First-principles data

## OH-terminated 4H-SiC(0001) (one OH per surface Si atom), F atom (bonded to B; accepting an H bond from O; one of 2 alike) of intact adsorbed BF3, adsorbed at an areal density of 1.02/nm²
r2SCAN+rVV10 results
remark: an idealized termination
bond length F-B: 1.37 Å
hydrogen-bond length from H to its acceptor (accepted from O): 1.78 Å
height above the adsorbate-free surface's top heavy atom: 1.7 Å